First-principles data

ZrGe2 (space group Cmcm) was studied in MS2, where its density of states within about 0.2 eV of the Fermi level equals 0.244 states/eV per atom. Within PBE, 6H-CSi is found to have a lattice constant a of 3.094 Å and a lattice constant c of 15.18 Å. When it is measured, a = 3.082, c = 15.112 Å (α).